matlockite-type BaFCl, at 4.5 GPa; r2SCAN; harmonic mean of the directional hole effective masses: 1.376 m_0